First-principles data

Within EAM (force field), a neutral Ta vacancy in Ta (Im-3m) (32-atom cell, from the pure elements) is found to have a formation energy E_f of 2.8 eV. As measured, Ta (bcc, Im-3m) has a vacancy formation energy of 3.1 eV (quenched resistivity).